Simulation summary

- 4H-carborundum (P6_3mc), Mg_Si–C_i, most stable geometry for each charge state: DFT (r2SCAN) (remark: not checked against measurements) (0/-1) level relative to the valence band maximum 1.47 eV, linear pressure coefficient of ε(0/-1) − E_VBM 2 meV/GPa, pressure coefficient of E_C − ε(0/-1) 0 meV/GPa
- alpha-quartz silicon dioxide, C_O–P_Si, total magnetization (μB): 0 for q = +3, 1 for q = +2: DD-r²SCAN (remark: one charge is never the lowest (negative U); the pair isn't bound at some charges; an unsure charge correction) (+3/+2) level relative to the valence band maximum 2.97 eV, (+3/+2) level's depth below the conduction band minimum 7.61 eV
- m-hafnium dioxide, C_O–La_Hf, on O bonded to 3 Hf at 2.08 Å on average, magnetization 1 μB per cell at charge +2 and 2 μB per cell at charge +1, not the lowest-energy form at charge +1: hybrid DFT (HSE06) (remark: it has rearranged away from the named sites; one charge is never the lowest (negative U)) (+2/+1) level relative to the valence band maximum 4.01 eV, (+2/+1) level's depth below the conduction band minimum 1.71 eV
- ferroelectric lithium metatantalate (R3c), point defect P_Ta: r²SCAN with HSE06 band edges (remark: the host's gap is unsure; the carriers probably lie mostly on the host's atoms) (+2/0) level relative to the valence band maximum 1.73 eV, (+2/0) level's depth below the conduction band minimum 3.70 eV
- cassiterite (stannic oxide), point defect Bi_Sn, most stable geometry for each charge state: DFT (r2SCAN) (remark: not checked against measurements) (0/-1) level relative to the valence band maximum 1.72 eV, linear pressure coefficient of ε(0/-1) − E_VBM 39 meV/GPa, pressure coefficient of E_C − ε(0/-1) 15 meV/GPa
- Si2CN4 (Aea2), Pd on C's site: hybrid DFT (HSE06) (remark: less sure for a partly filled d or f shell; the carriers may be the host's own; a charge may not be stable; the host's gap may be too narrow) (+2/+1) level relative to the valence band maximum 0.65 eV, (+2/+1) level's depth below the conduction band minimum 5.13 eV, (-2/-3) level relative to the valence band maximum 4.10 eV, (-2/-3) level's depth below the conduction band minimum 1.68 eV
- c-elemental silicon, point defect Ir_Si, total magnetization (μB): 1 for q = 0, 0 for q = -1: hybrid DFT (HSE06) (0/-1) level relative to the valence band maximum 0.93 eV, (0/-1) level's depth below the conduction band minimum 0.21 eV [lab value: Si (Fd-3m): defect level below the conduction band = 0.24 eV (for Ir, acceptor, substitutional, DLTS)]
- Zn substituting for S in free-standing monolayer 2H-MoS2: r²SCAN+rVV10 with spin–orbit coupling (remark: such values missed their lab check) (+1/0) level relative to the valence band maximum 0.18 eV, (+1/0) level's depth below the conduction band minimum 1.55 eV, (+1/0) charge transition level relative to the vacuum level -5.94 eV, (0/-1) level relative to the valence band maximum 1.46 eV, (0/-1) level's depth below the conduction band minimum 0.27 eV, (0/-1) charge transition level relative to the vacuum level -4.66 eV
- Sb on Se's site in free-standing monolayer PdSe2 (pentagonal): r²SCAN+rVV10 with spin–orbit coupling (remark: such values missed their lab check) (+1/0) level relative to the valence band maximum -0.25 eV, (+1/0) level's depth below the conduction band minimum 1.85 eV, (+1/0) charge transition level relative to the vacuum level -5.85 eV, (0/-1) level relative to the valence band maximum 0.90 eV, (0/-1) level's depth below the conduction band minimum 0.70 eV, (0/-1) charge transition level relative to the vacuum level -4.71 eV
- rhombohedral barium titanium oxide, point defect Ru_i: hybrid DFT (HSE06) (remark: a lower state may be missing; less sure for a partly filled d or f shell; the host's gap is unsure; this method missed its lab check) (+4/+3) level relative to the valence band maximum 1.06 eV, (+4/+3) level's depth below the conduction band minimum 3.09 eV, (+3/+2) level relative to the valence band maximum 2.13 eV, (+3/+2) level's depth below the conduction band minimum 2.03 eV, (+2/+1) level relative to the valence band maximum 2.39 eV, (+2/+1) level's depth below the conduction band minimum 1.77 eV
- HfSiO4 (I41/amd), Pb on Hf's site: DD-RSH-CAM (remark: spin-orbit coupling matters here, and is left out; a charge may not be stable) (0/-1) level relative to the valence band maximum 4.70 eV, (0/-1) level's depth below the conduction band minimum 4.19 eV, (-1/-2) level relative to the valence band maximum 4.73 eV, (-1/-2) level's depth below the conduction band minimum 4.17 eV
- wurtzite gallium(III) nitride (P6_3mc), Mn_Ga–Zn_Ga, most stable geometry for each charge state: DFT (r2SCAN) (remark: not checked against measurements) (+1/0) level relative to the valence band maximum 0.85 eV, linear pressure coefficient of ε(+1/0) − E_VBM 4 meV/GPa, pressure coefficient of E_C − ε(+1/0) 32 meV/GPa
- luzonite Ga3AlAs4 (P-43m), Pd on Al's site, an ordered alloy: DD-RSH-CAM (remark: less sure for a partly filled d or f shell) (+1/0) level relative to the valence band maximum 0.26 eV, (+1/0) level's depth below the conduction band minimum 1.63 eV, (0/-1) level relative to the valence band maximum 0.71 eV, (0/-1) level's depth below the conduction band minimum 1.18 eV, (-1/-2) level relative to the valence band maximum 1.29 eV, (-1/-2) level's depth below the conduction band minimum 0.60 eV
- boron nitride (BN) (F-43m), point defect Ni_B, total magnetization (μB): 2 for q = +1, 3 for q = 0: hybrid DFT (HSE06) (+1/0) level relative to the valence band maximum 0.17 eV, (+1/0) level's depth below the conduction band minimum 5.62 eV
- rhombohedral YOF (R-3m), N on O's site: hybrid DFT (HSE06) (remark: a charge may not be stable; an unsure finite-size correction; the carriers may be the host's own; the host's gap may be too narrow; not checked against measurements) (+5/+4) level relative to the valence band maximum 0.27 eV, (+5/+4) level's depth below the conduction band minimum 6.37 eV
- GaAl3P4 (P-43m), Cu on Ga's site, an ordered alloy: DD-RSH-CAM (remark: less sure for a partly filled d or f shell; this method missed its lab check) (0/-1) level relative to the valence band maximum 0.44 eV, (0/-1) level's depth below the conduction band minimum 2.02 eV, (-1/-2) level relative to the valence band maximum 1.84 eV, (-1/-2) level's depth below the conduction band minimum 0.62 eV
- neighbouring Fe_W + O_Se defect pair in a free-standing 2H-WSe2 monolayer: r²SCAN+rVV10 with spin–orbit coupling (remark: such values missed their lab check) (+1/0) level relative to the valence band maximum -0.09 eV, (+1/0) level's depth below the conduction band minimum 1.51 eV, (+1/0) charge transition level relative to the vacuum level -5.18 eV, (0/-1) level relative to the valence band maximum 0.75 eV, (0/-1) level's depth below the conduction band minimum 0.66 eV, (0/-1) charge transition level relative to the vacuum level -4.34 eV
- ordered inverse spinel dizinc stannate (P4_122), point defect Ni_Sn: hybrid DFT (HSE06) (remark: less sure for a partly filled d or f shell; the carriers may be the host's own; a charge may not be stable; the host's gap may be too narrow; this method missed its lab check) (+2/0) level relative to the valence band maximum 0.54 eV, (+2/0) level's depth below the conduction band minimum 2.77 eV
- zinc-blende GaP (F-43m), Pd on Ga's site, net spin 3 μB at charge 0 and 2 μB at charge -1: DFT (r2SCAN) (remark: the spin is unsure; this method missed its lab check) (0/-1) level relative to the valence band maximum 0.62 eV, (0/-1) level's depth below the conduction band minimum 1.23 eV
- C_Se–V_Se complex with both defects in the same Se plane of free-standing monolayer 2H-MoSe2: rev-vdW-DF2 (remark: such values missed their lab check) (-1/-2) level relative to the valence band maximum 1.79 eV, (-1/-2) level's depth below the conduction band minimum -0.30 eV, (-1/-2) charge transition level relative to the vacuum level -3.74 eV
- B1 magnesia, point defect Fe_Mg, total magnetization (μB): 4 for q = +2, 5 for q = +1: DFT (r2SCAN) (remark: this method missed its lab check) (+2/+1) level relative to the valence band maximum 0.07 eV, (+2/+1) level's depth below the conduction band minimum 5.62 eV [lab value: MgO (Fm-3m): defect level below the conduction band = 3.31 eV (for Fe, donor, Fe2+/Fe3+ on Mg site, thermal ionisation, bulk)]
- GaAlSb2 (P-4m2), Co on Al's site, an ordered alloy: hybrid DFT (HSE06) (remark: spin-orbit coupling matters here, and is left out; may be too deep; less sure for a partly filled d or f shell; this method missed its lab check) (0/-1) level relative to the valence band maximum 0.09 eV, (0/-1) level's depth below the conduction band minimum 1.00 eV
- sinoite (disilicon dinitride oxide), N_O–Vac_O, most stable geometry for each charge state: hybrid DFT (HSE06) (remark: not checked against measurements) (0/-1) level relative to the valence band maximum 2.08 eV, linear pressure coefficient of ε(0/-1) − E_VBM 4 meV/GPa, pressure coefficient of E_C − ε(0/-1) 53 meV/GPa
- corundum (aluminium oxide), Ga_Al–Y_Al, most stable geometry for each charge state: DD-r²SCAN (remark: its two charges lie on unlike sites or axes; not checked against measurements) (+1/0) level relative to the valence band maximum 1.45 eV, linear pressure coefficient of ε(+1/0) − E_VBM -6 meV/GPa, pressure coefficient of E_C − ε(+1/0) 56 meV/GPa